DFT results

## monoclinic Ge4Si5C3 (#8), at 4 GPa
DFT-PBEsol results
remark: doubtful: this method may have relaxed the cell to another structure than the given one
mean atomic volume: 16.7 Å³/atom